- gallium(III) arsenide, silicon–hydrogen defect pair (Si(Ga)–H(i)), charge 0, C3v symmetry, local vibrational mode: the 2nd highest of 3, a bend or wag of H across its bond to Si, 2-fold degenerate: PBEsol at r2SCAN's lattice harmonic frequency calculated in the 64-atom host supercell with one k-point 831 1/cm
- amorphous SiO2 surface with an OH density of 4.1 nm⁻², reaction O-H* + Ru(tmm)(CO)3 → O-Ru(CO)3(tmm·H)* (Ru(tmm)(CO)3 = tricarbonyl(trimethylenemethane)ruthenium) at a full inhibitor layer of butylphosphonic acid (bound by BuPO3H2 + OH* → PC4H10O3* + H2O; 3.4 per nm²), less one molecule per cell,, 1.45 nm² cell, gas at 10 Pa: transition-state theory on rev-vdW-DF2//r2SCAN+rVV10 (remark: not checked against measurements; one patch of a glass that a learned potential made; the slab has a lower form; with estimated vibrations) common logarithm of the forward reaction rate coefficient (per second, from the adsorbed state) at 250 °C -4.4
- gas-phase reaction of a free electron with CF3CH=CHCF3 to produce the negative ion CF3CHCCF3⁻ and one H atom, parent molecule: (E)-1,1,1,4,4,4-hexafluoro-2-butene: PBE0-D3(BJ)//ωB97X-D3(BJ) (remark: not checked against measurements) reaction threshold energy from thermochemistry at 0 K 2.15 eV
- IGZO in P2/m, substitutional aluminum on the zinc site (AlZn), Ga and Zn ordered in rows, charge +1, Cs symmetry: PBEsol at r2SCAN's lattice mean Al–O distance (defect Al to 4 O neighbours) 1.828 Å
- germanium in Fd-3m, recoil event initiated on the germanium sublattice, bonded to 4 Ge, 144-atom cell at 0 K, kicked along [0.69 1 -0.38], 54° from pointing at a bonded neighbour, on a line that passes 1.3 Å from the Ge atom 4.5 Å ahead, one trajectory after a recoil of 27.1 eV: r2SCAN molecular dynamics time of maximum potential energy 190.1 fs, distance of the primary knock-on atom (PKA) from its initial position when the potential energy is highest 5.61 Å, shortest Ge-Ge interatomic distance in the supercell during the trajectory 1.87 Å
- individual Au atom on the (110) surface of Ta: transition-state theory on PBEsol with r2SCAN+rVV10's prefactor (remark: the same calculation in r2SCAN+rVV10 missed its lab check on barriers) rate constant k_hop(25 °C) per path, easiest direction 68000 s⁻¹, rate constant k_hop(100 °C) per path, easiest direction 1.8e+06 s⁻¹, rate constant k_hop(250 °C) per path, easiest direction 7.4e+07 s⁻¹, rate constant k_hop(400 °C) per path, easiest direction 5.8e+08 s⁻¹
- amorphous ZrO2 sandwiched between TiN(001) electrodes, N atom (bonded to 5 Ti at 2.06 to 2.14 Å; in the electrode's outer plane) in a stack: LAK ΔSCF on r2SCAN geometries (remark: atoms' shifts narrowly missed their lab check; one small model of the interface; the stack has a lower, rebuilt form) N 1s core-electron binding energy (CEBE) from the Fermi level, with one-line calibration to experiment 396.56 eV, shift in N 1s binding energy from its average over the electrode's interior nitrogen atoms -0.52 eV
- bare Ru(0001), surface Ru atom (bonded to H and 9 Ru; level with the adsorbate-free surface's top heavy atom; one of 2 alike) beside reacted SiH(NMe2)3 (split into C6H18N3Si (on Ru) and H (on Ru)), coverage 0.99 per nm²: PBEsol ΔSCF on r2SCAN+rVV10 geometries (remark: its lab check passed, but had no case like this; other products may be lower) Ru 3d5/2 core-level binding energy (CLBE, Fermi-level reference, aligned to one measured peak) 279.64 eV, Ru 3d5/2 chemical shift referenced to the substrate's own Ru 3d5/2 line -0.36 eV